ScRh4In3 (R-3m) (+2.25% shear, axes [1-100] and [0001]) was studied in HSE06, where its elastic strain energy equals 1.826 meV atom⁻¹ and its tangential stress equals 1.609 GPa.
Within PET-OMat-S (machine-learned potential), NpCuPO (P4/nmm) (+2.4% uniaxial deformation along [001]) is found to have an elastic strain energy of 3.144 meV atom⁻¹ and a uniaxial stress σ (positive in tension) of 3.021 GPa.
V2CoIrSi2 (P-4m2) (+1% uniaxial deformation along [110]) was studied in PBEsol, where its elastic strain energy equals 0.861 meV atom⁻¹ and its uniaxial stress σ (positive in tension) equals 1.975 GPa.
Within PET-OMat-S (machine-learned potential), Mg2Co2Ga3 (C2/m) (-1% (001) biaxial strain) is found to have an elastic strain energy of 1.200 meV atom⁻¹ and a mean in-plane normal stress in the tension-positive convention of -1.228 GPa.